DFT results

* AgCu2AsTe4 (space group I-42m, No. 121): MACE-MPA-0 (machine-learned potential) (remark: without LO-TO splitting) highest zone-center phonon 177 cm⁻¹
* ScPtRhIn (space group F-43m, No. 216): BEEF-vdW (remark: without LO-TO splitting) highest zone-center phonon 213 cm⁻¹
* ZnMoN2 (space group P6_3/mmc, No. 194): DFT (LDA) (remark: without LO-TO splitting) highest zone-center phonon 739 cm⁻¹
* HfTi2SiC4 (space group P3m1, No. 156), +1.6% equibiaxial strain in (0001): DFT-PBEsol (remark: without LO-TO splitting) highest zone-center phonon 792 cm⁻¹
* CuAu2AgIn (space group P3m1, No. 156): DFT-r2SCAN (remark: without LO-TO splitting) highest zone-center phonon 182 cm⁻¹
* MgAuIn (space group F-43m): DFT-HSE06 (remark: without LO-TO splitting) highest zone-center phonon 203 cm⁻¹
* CaMnF6 (space group R-3), -3% uniaxial strain along [0001]: DFT-r2SCAN (remark: without LO-TO splitting) highest zone-center phonon 635 cm⁻¹
* half-Heusler ZrPdSn, under biaxial strain of +2% in the (111) plane, other dimensions fixed: PET-MAD-S 1.6 (machine-learned potential) (remark: without LO-TO splitting) highest zone-center phonon 190 cm⁻¹
* ScHf3Nb2 (space group P-62m): MACE-MPA-0 (machine-learned potential) (remark: without LO-TO splitting) highest zone-center phonon 168 cm⁻¹
* H2HgF4 (space group C2/m, No. 12), at a pressure of 1.5 GPa: rVV10 (remark: doubtful: two programs disagree under rVV10; without LO-TO splitting) highest zone-center phonon 2454 cm⁻¹
* MgCa3O4 (space group P-43m, No. 215): DFT-PBEsol (remark: without LO-TO splitting) highest zone-center phonon 467 cm⁻¹
* WFe (space group Cmmm, No. 65): DFT-HSE06 (remark: without LO-TO splitting) highest zone-center phonon 287 cm⁻¹
* Na2BiOF5 (space group I4mm, No. 107): DFT-r2SCAN (remark: without LO-TO splitting) highest zone-center phonon 675 cm⁻¹
* In3TiRh4 (space group P4/mmm, No. 123): DFT-r2SCAN (remark: without LO-TO splitting) highest zone-center phonon 238 cm⁻¹
* Zn2Hg4Se5Te (space group P3m1, No. 156), +2% equibiaxial strain in (10-10): DFT-r2SCAN (remark: without LO-TO splitting) highest zone-center phonon 210 cm⁻¹
* NaSrP (space group P4/nmm, No. 129): DFT-PBEsol (remark: without LO-TO splitting) highest zone-center phonon 275 cm⁻¹
* TiAuIn2 (space group P4/mmm, No. 123): MACE-MPA-0 (machine-learned potential) (remark: without LO-TO splitting) highest zone-center phonon 178 cm⁻¹
* CoPd2In2 (space group P3m1, No. 156): DFT-r2SCAN (remark: doubtful; without LO-TO splitting) highest zone-center phonon 211 cm⁻¹
* In7AlSb8 (space group F-43m): DFT-r2SCAN (remark: without LO-TO splitting) highest zone-center phonon 283 cm⁻¹
* Mg2Ga2S5 (space group P-3m1): rVV10 (remark: without LO-TO splitting) highest zone-center phonon 437 cm⁻¹
* Zr2RuSi2 (space group Immm, No. 71): PET-OMat-S (machine-learned potential) (remark: without LO-TO splitting) highest zone-center phonon 422 cm⁻¹
* NbPd2 (space group Immm, No. 71), -3% equibiaxial strain in (100): DFT-HSE06 (remark: without LO-TO splitting) highest zone-center phonon 225 cm⁻¹
* ordered BaS0.25Se0.75 (space group Cmmm, No. 65), +1.2% equibiaxial strain in (100): DFT-PBEsol (remark: without LO-TO splitting) highest zone-center phonon 172 cm⁻¹
* Mg3BN3 (space group P4/mmm, No. 123), at a pressure of 12 GPa: DFT-r2SCAN (remark: without LO-TO splitting) highest zone-center phonon 1841 cm⁻¹
* ScB4N5 (space group I-4m2, No. 119): DFT-r2SCAN (remark: without LO-TO splitting) highest zone-center phonon 1141 cm⁻¹
* AlS (space group P6_3/mmc, No. 194), at a pressure of 6 GPa: DFT (LDA) (remark: without LO-TO splitting) highest zone-center phonon 532 cm⁻¹
* InCu (space group P6_3/mmc, No. 194), at a pressure of 20 GPa: DFT (LDA) (remark: without LO-TO splitting) highest zone-center phonon 336 cm⁻¹
* TiPt3 (space group I4/mmm): DFT-HSE06 (remark: without LO-TO splitting) highest zone-center phonon 182 cm⁻¹
* Li2CuGaF6 (space group C2/m, No. 12): DFT-PBEsol (remark: without LO-TO splitting) highest zone-center phonon 576 cm⁻¹
* BaPb3O4 (space group I4mm, No. 107), +1.5% axial strain along [100] at fixed cross-section: DFT-r2SCAN (remark: without LO-TO splitting) highest zone-center phonon 463 cm⁻¹
* Zr2Ag3 (space group P4/nmm, No. 129), +1% equibiaxial strain in (100): PET-MAD-S 1.6 (machine-learned potential) (remark: without LO-TO splitting) highest zone-center phonon 200 cm⁻¹
* SrRuCdH6 (space group R3m, No. 160): PBE0 (remark: without LO-TO splitting) highest zone-center phonon 1883 cm⁻¹